CrSn2 (P6222), -0.75% biaxial strain in the (0001) plane by optB88-vdW -> mean density of states in a window of roughly ±0.2 eV centred on E_F 0.751 states/eV per atom, spin polarization P close to the Fermi level 16.62 %, maximum site-projected spin moment 2.590 Bohr magnetons